Simulation summary

* Cu in Fm-3m, solute Ga on the (100) surface, unreconstructed, with the step along [011], on the vicinal (9 -1 1) surface with terraces 11.4 Å wide, one Ga per 7.6 Å of step, with Ga attached to the step as an adatom: PBEsol height relative to the unrelaxed step edge -0.08 Å, lateral offset from the unrelaxed step edge toward the lower terrace 2.47 Å, shortest Ga-Cu interatomic distance 2.46 Å